Calculated properties

crystal & space group & case & method & remark & result \\
\hline
Hf2SSe3 & Pmn21 & sheet, 1 layer & rVV10 & - & electron affinity 5.1 eV \\
Ag3Ga2 & R-3 & - & PBEsol & - & lowest optical phonon at the zone centre (negative if imaginary) 14.05 cm⁻¹ \\
TaMo$_{2}$N$_{3}$ & P$\bar{3}$1m, no. 162 & (10$\bar{1}$0) slab, film thickness 4.3 Å & HSE06 & - & theoretical band gap 0.0 eV \\
SrGaSi & I4$_{1}$md, no. 109 & Na substituting for Sr, site fraction 1/10 & r2SCAN & - & lattice constant a 4.379 Å; lattice constant c 14.64 Å; mean distance from the doped site to its 12 nearest neighbours 3.296 Å; change in volume per atom -0.852 % \\
Ba$_{5}$Ca & Amm2, no. 38 & (010) slab, film thickness 6.4 Å & LDA & - & work function 1.0 eV \\
nickel monoboride & C2/c, no. 15 & Cl substituting for B, site fraction 1/16 & PBEsol & - & density of states within about 0.4 eV of the Fermi level 0.410 states/eV per atom \\
TaMo$_{3}$S$_{6}$Se$_{2}$ & P$\bar{6}$m2, no. 187 & I substituting for Se, site fraction 1/8 & HSE12 & - & density of states within about 0.4 eV of the Fermi level 0.096 states/eV per atom \\
TiMo8 & C2/m & (100) surface, 6.0 Å film & HSE06 & doubtful: it includes the strain energy of another functional's geometry & surface energy 3.5 J/m2 \\